First-principles data

Bi2O2Se (space group C2/c) was studied in r²SCAN with spin–orbit coupling, where its spin splitting ΔEVB equals 0.00 meV, its linear-in-k valence-band spin-splitting parameter equals 0.00 eV Å, its spin splitting ΔCB equals 0.00 meV and its spin-splitting strength α in the conduction band equals 0.00 eV Å.
Within r²SCAN with spin–orbit coupling, RbLaW2O8 (space group C2/m) is found to have a spin splitting ΔEVB of 0.00 meV, a linear-in-k valence-band spin-splitting parameter of 0.00 eV Å, a spin splitting ΔCB of 0.00 meV and a spin-splitting strength α in the conduction band of 0.00 eV Å.
Within r²SCAN with spin–orbit coupling, KCuHfS3 (space group Cmcm) is found to have a spin splitting ΔEVB of 0.00 meV, a linear-in-k valence-band spin-splitting parameter of 0.00 eV Å, a spin splitting ΔCB of 0.00 meV and a spin-splitting strength α in the conduction band of 0.00 eV Å.
Within r²SCAN with spin–orbit coupling, C18H32Cl2N2O4 (space group P-1) is found to have a spin splitting ΔEVB of 0.00 meV, a linear-in-k valence-band spin-splitting parameter of 0.00 eV Å, a spin splitting ΔCB of 0.00 meV and a spin-splitting strength α in the conduction band of 0.00 eV Å.
LuPaO4 (space group P4/mmm) was studied in r²SCAN with spin–orbit coupling, where its spin splitting ΔEVB equals 0.00 meV, its linear-in-k valence-band spin-splitting parameter equals 0.00 eV Å, its spin splitting ΔCB equals 0.00 meV and its spin-splitting strength α in the conduction band equals 0.00 eV Å.
Within r²SCAN with spin–orbit coupling, TlCaSBr (space group R3m) is found to have a spin splitting ΔEVB of 0.00 meV and a spin splitting ΔCB of 590 meV.
Within r²SCAN with spin–orbit coupling, Sr(HF2)2 (space group Fddd) is found to have a spin splitting ΔEVB of 0.00 meV, a linear-in-k valence-band spin-splitting parameter of 0.00 eV Å, a spin splitting ΔCB of 0.00 meV and a spin-splitting strength α in the conduction band of 0.00 eV Å.
Within r²SCAN with spin–orbit coupling, C16H28N6O16U2 (space group P-1) is found to have a spin splitting ΔEVB of 0.00 meV, a linear-in-k valence-band spin-splitting parameter of 0.00 eV Å, a spin splitting ΔCB of 0.00 meV and a spin-splitting strength α in the conduction band of 0.00 eV Å.
Within r²SCAN with spin–orbit coupling, Hg5At2 (space group C2/m) is found to have a spin splitting ΔEVB of 0.00 meV, a linear-in-k valence-band spin-splitting parameter of 0.00 eV Å, a spin splitting ΔCB of 0.00 meV and a spin-splitting strength α in the conduction band of 0.00 eV Å.
ordered InTe0.75Se0.25 (space group Pmn2_1) was studied in r²SCAN with spin–orbit coupling, where its spin splitting ΔEVB equals 7 meV and its spin splitting ΔCB equals 8 meV.
C2H12FN6O3P (space group Cm) was studied in r²SCAN with spin–orbit coupling, where its spin splitting ΔEVB equals 0.00 meV and its spin splitting ΔCB equals 0.00 meV.
Within r²SCAN with spin–orbit coupling, ZnAl2Se4 (space group P-42m) is found to have a spin splitting ΔEVB of 0.00 meV and a spin splitting ΔCB of 0.00 meV.
Within r²SCAN with spin–orbit coupling, Tl2SnIBrCl2 (space group I4mm) is found to have a spin splitting ΔEVB of 0.00 meV, a spin splitting ΔCB of 160 meV and a spin-splitting strength α in the conduction band of 1.3 eV Å.
CH3N2ORb (space group Pbca) was studied in r²SCAN with spin–orbit coupling, where its spin splitting ΔEVB equals 0.00 meV, its linear-in-k valence-band spin-splitting parameter equals 0.00 eV Å, its spin splitting ΔCB equals 0.00 meV and its spin-splitting strength α in the conduction band equals 0.00 eV Å.
Within r²SCAN with spin–orbit coupling, InSn2SbSe5 (space group Cmc21) is found to have a spin splitting ΔEVB of 57 meV, a spin splitting ΔCB of 0.00 meV and a spin-splitting strength α in the conduction band of 0.21 eV Å.
BaPbAl4O8 (space group Imm2) was studied in r²SCAN with spin–orbit coupling, where its spin splitting ΔEVB equals 5 meV, its spin splitting ΔCB equals 23 meV and its spin-splitting strength α in the conduction band equals 0.11 eV Å.